Computed values

Within HSE06-D3(BJ)//r2SCAN+rVV10, the reaction O-[C6H12BO2]* + Hf(NMe2)4 → O-Hf(NMe2)3* + [C6H12BO2]NMe2 (Hf(NMe2)4 = tetrakis(dimethylamido)hafnium) at a full inhibitor layer of pinacolborane (bound by HBpin + H* → BC6H12O2* + H2; 3.3 per nm²), less one molecule per cell, on a-HfO2 (6.7 OH/nm²) (1.19 nm² periodic slab model) (remark: not checked against measurements; one patch of a glass that a learned potential made) is found to have an energy change of reaction from isolated reactants to adsorbed products of 0.19 eV and a net reaction energy with reactants and products at infinite separation of -0.16 eV.
Within transition-state theory on rev-vdW-DF2//r2SCAN+rVV10, MoCl5 adsorbed on a full inhibitor layer of benzoic acid (bound by PhCOOH → C7H5O2* + ½ H2; 5.6 per nm²) on TiN(100) (clean surface) (1.78 nm² periodic slab model) (remark: not checked against measurements; each molecule is taken to wait as the bound ion; the adsorbed precursor is ionized, so this holds only at about one per cell; with estimated vibrations) is found to have an Arrhenius desorption activation energy of the intact molecule at 400 °C of 1.50 eV, a log10[k_des,mol (s⁻¹)] at 250 °C of 2.3, a log10[k_des,mol (s⁻¹)] at 400 °C of 5.6 and a log10[k_des,mol (s⁻¹)] at 550 °C of 7.6.
Within transition-state theory on r2SCAN+rVV10, the reaction Ru(tmm)(CO)3 → Ru(tmm)(CO)2* + CO* (Ru(tmm)(CO)3 = tricarbonyl(trimethylenemethane)ruthenium) at a full inhibitor layer of diethyl disulfide (bound by Et2S2 → 2 C2H5S*; 2.5 per nm²) on pristine Ru(0001) (10 Pa gas pressure, 1.57 nm² cell) (remark: not checked against measurements; from a constrained structure, not a true saddle; the inhibitors move aside, over an unknown barrier; the top may be a constrained point on the way into the layer; with estimated vibrations) is found to have an Arrhenius activation energy of the reaction from the adsorbed state at 250 °C of 0.75 eV, a log10 of the first-order pre-exponential factor for reaction of the adsorbed species in s⁻¹ at 250 °C of 12.5, a log10 k_fwd (k_fwd in s⁻¹, adsorbed reactant) at 250 °C of 5.2, a log10 of the reverse rate constant in s⁻¹ at 250 °C of -1.6 and a log10(r_fwd / s⁻¹) per site at 250 °C, reverse reaction neglected of -5.2.
The reaction O-H* + HfCl4 → O-HfCl3* + HCl on dried amorphous SiO2, with strained, exposed Si and 1.4 free OH per nm² (1.45 nm² cell, gas at 10 Pa) was studied in transition-state theory on rev-vdW-DF2//r2SCAN+rVV10 (remark: this method missed its lab check on sticking probabilities; a lower path may exist; one patch of a glass that a learned potential made; the slab has a lower form; with estimated vibrations), where its log₁₀ of the net reaction rate per surface site (s⁻¹) at 150 °C, side reactions ignored equals 1.8, its log₁₀ of the net reaction rate per surface site (s⁻¹) at 250 °C, side reactions ignored equals 1.4, its log₁₀ of the net reaction rate per surface site (s⁻¹) at 350 °C, side reactions ignored equals 1.1 and its log₁₀ of the net reaction rate per surface site (s⁻¹) at 450 °C, side reactions ignored equals 1.0.
The reaction Mo(NtBu)2(NMe2)2 → Mo(NtBu)2(NMe2)* + NMe2* (Mo(NtBu)2(NMe2)2 = bis(tert-butylimido)bis(dimethylamido)molybdenum) at a full inhibitor layer of butanethiol (bound by BuSH → C4H9S* + ½ H2; 6.1 per nm²), less one molecule per cell, on bare W(110) (1.48 nm² cell) was studied in rev-vdW-DF2//r2SCAN+rVV10 (remark: not checked against measurements; a surface atom is drawn up, over an unknown barrier; from a constrained structure, not a true saddle; the reference layer relaxed to a lower form), where its transition-state energy relative to the separated reactants equals 6.17 eV, its barrier height measured from the adsorbed state equals 6.84 eV and its shift of the transition-state energy by the inhibitor, inhibited less uninhibited surface, each at its best site equals 10.92 eV.
Bis(hexafluoroacetylacetonato)copper adsorbed on a full inhibitor layer of aniline (bound by aniline → C6H6N* + ½ H2; 5.4 per nm²), less one molecule per cell, on pristine Cu(111) (1.48 nm² periodic slab model) was studied in transition-state theory on r2SCAN+rVV10 (remark: not checked against measurements; crowded by its periodic images; with estimated vibrations), where its Arrhenius desorption activation energy of the intact molecule at 250 °C equals 0.85 eV, its log10 A (s⁻¹), molecular desorption, 250 °C equals 18.8, its log10[k_des,mol (s⁻¹)] at 150 °C equals 8.6, its log10[k_des,mol (s⁻¹)] at 250 °C equals 10.6 and its log10[k_des,mol (s⁻¹)] at 350 °C equals 11.9.